| Crystal | Space group | System | Functional | Remark | Result |
|---|---|---|---|---|---|
| ordered Ba0.5Sr0.5Zn | #123 | neutral Ba vacancy, 32-atom host supercell, chemical potentials taken from the elemental phases | HSE06 | doubtful: it includes the strain energy of another functional's geometry | E_form 1.86 eV |
| Ir3Co | P-6m2 | Al substituting for Co, 1 in 9 | vdW-DF2 | doubtful: it includes the strain energy of another functional's geometry | substitution energy -1.60 eV |
| Ca2PtAl3 | R-3m | neutral C interstitial, 24-atom cell | sX-LDA | - | electronic density of states near the Fermi level (within about 0.4 eV) 0.391 states/eV per atom |
| CdHgGeSiP4 | I-4 | - | LDA | - | formation energy -0.11 eV per atom |
| ZrCuSn | #187 | - | r2SCAN | - | a-axis lattice constant 4.414 angstrom; unit-cell parameter c 6.690 angstrom; volumetric mass density 8.045 g/cc; ⟨dNN⟩ 2.702 angstrom; shortest interatomic contact 2.582 angstrom |
| In3AsSb2 | C2/m | (010) surface, 8.9 Å film | HSE06 | - | workfunction 4.33 eV |
| BaNiO2 | Cmcm | (100) surface, 8.4 Å film | r²SCAN+rVV10 | - | workfunction 3.34 eV |
| CuSbSnS4 | #74 | neutral Cu self-interstitial, 28-atom host supercell, chemical potentials taken from the elemental phases | PET-OMat-S (machine-learned potential) | - | E_form 0.36 eV |
| ordered In0.6Ga0.4P0.6Sb0.4 | #8 | - | r2SCAN | - | me* 0.05 m_e |
| In2AlAs2Sb | #119 | Se replacing As, 1 out of 10 | SG4 | doubtful | substitution energy -0.21 eV |
| (11-20)-oriented CaAu3Zn3 surface | #176 | film thickness 8.3 Å | HSEsol | - | calculated band gap Eg 0.00 eV |
| Li6Ta6O17N | P1 | - | AM05 | - | largest atomic spin magnetic moment 0.495 μ_B |
| (010)-oriented TiPd surface | #11 | film thickness 13.6 Å | PBEsol | - | surface energy 2.03 J/m2 |
| HfP2O6Cl2 | #164 | - | HSE06+D3 | doubtful: two programs disagree under rev-vdW-DF2 | hole conductivity effective mass (directional harmonic mean) 3.170 m_e |
| BaInGa2Ge | C2 | - | PBEsol | - | calculated band gap Eg 0.00 eV |
| Fe3InPb2 | Cmmm | - | r2SCAN | - | calculated band gap Eg 0.00 eV |
| ordered TiPtSe2.5Te1.5 | #156 | - | PBEsol+DMFT | - | largest paramagnetic-state d-shell local moment at long times 0.254 μ_B; largest instantaneous d-shell magnetic moment 1.497 μ_B |
| Hf6VAs2 | #189 | - | r2SCAN | - | V/N 19.2 A^3/atom |
| Ba4Hf3O10 | I4/mmm | Pb substituting for Ba (9-fold site), 1 in 8 | MGGAC | - | calculated largest spacing between adjacent energy levels near the Fermi level 3.741 eV; calculated energy gap between occupied and unoccupied states 3.741 eV |
| CuMgP2O7 | C2/c | - | PBEsol | - | V/N 10.8 A^3/atom |
| Hf2VS4Te2 | C2/m | - | HSE06+D3(BJ) | - | largest atomic spin magnetic moment 1.767 μ_B |
| (11-20)-oriented Mg4Pt2GaSi surface | #187 | film thickness 4.3 Å | HSE06 | doubtful: it includes the strain energy of another functional's geometry | surface energy 1.18 J/m2 |
| Fe2AsPSe2 | #4 | - | MACE-MPA-0 (machine-learned potential) | - | V/N 15.1 A^3/atom |
| CaScS2 | #166 | Cd replacing Ca, 1 out of 7 | HSE06 | - | electronic density of states near the Fermi level (within about 0.4 eV) 0.366 states/eV per atom |
| CsLaCdTe3 | #63 | neutral Te vacancy (5-fold site), 36-atom host supercell, chemical potentials taken from the elemental phases | r2SCAN | - | E_form 2.58 eV |
| RhGaSe3 | - | Zn substituting for Ga in a sheet, 1 in 4 | HSE12s | doubtful | workfunction 6.25 eV |
| (100)-oriented TaRh2Al surface | #139 | film thickness 4.0 Å | PBEsol | - | workfunction 4.65 eV |
| (11-20)-oriented C40 VSi2 surface | - | film thickness 9.8 Å | HISS | doubtful: it includes the strain energy of another functional's geometry | surface energy 2.49 J/m2 |
| Mg2Pb5Se7 | #2 | - | HSE06 | - | calculated largest spacing between adjacent energy levels near the Fermi level 1.034 eV; calculated energy gap between occupied and unoccupied states 1.034 eV |
| ScTi5Co6 | #12 | Hf replacing Ti (site 2 of 3), 1 out of 10 | PBEsol | - | electronic density of states near the Fermi level (within about 0.4 eV) 1.023 states/eV per atom; DOS spin polarization near EF 8.39 %; largest atomic spin magnetic moment 0.691 μ_B |
| (11-20)-oriented ordered CdS0.5Te0.5 surface | #160 | film thickness 6.5 Å | r2SCAN | - | calculated band gap Eg 1.90 eV |
| ordered Hf0.25Ti0.75S2 | #166 | - | PBEsol | - | formation energy -1.40 eV per atom |